Within PBEsol, Mo Σ5 (001) twist GB (bcc) with Zn (one solute atom per 0.99 nm²) (remark: only its sign in r2SCAN was checked against measurements) is found to have a Rice-Wang ΔW_sep per solute, most favorable free-surface site on either side of the fracture (< 0 embrittling) of -1.27 eV.